DFT results

* unsupported 6-cation-layer ZrO2 (-111) slab cleaved from the monoclinic P21/c phase, 2 substitutional Gd (Zr site, second cation layer) and 1 V_O per 44 Å² supercell, clean slab: LDA on r2SCAN+rVV10 geometries (remark: not checked against measurements) dopant solution energy (bixbyite Gd2O3 consumed, monoclinic ZrO2 formed) 0.213 eV per Gd, doping-induced shift of the dopant-side vacuum level relative to the far-side vacuum level -0.08 eV
* a free-standing (-111) film of 6 cation layers cut from monoclinic (P21/c) Hf0.5Zr0.5O2, Hf and Zr in alternate planes, bare, doped with 2 Gd for Hf and 1 O vacancy per 44 Å² cell, dopants in the middle layers: LDA on r2SCAN+rVV10 geometries (remark: not checked against measurements) dopant solution energy (bixbyite Gd2O3 consumed, monoclinic HfO2 formed) 0.639 eV per Gd, magnitude of the change in the vacuum-level step ΔE_vac due to doping 0.45 eV
* a free-standing (100) film of 6 cation layers cut from polar orthorhombic (Pca21) HfO2, polar axis c, 1×2 cell, bare, doped with 2 Gd for Hf and 1 O vacancy per 51 Å² cell, dopants in the second cation layer: r2SCAN+rVV10 (remark: not checked against measurements) dopant solution energy (bixbyite Gd2O3 consumed, monoclinic HfO2 formed) 0.543 eV per Gd, doping-induced shift of the dopant-side vacuum level relative to the far-side vacuum level -0.55 eV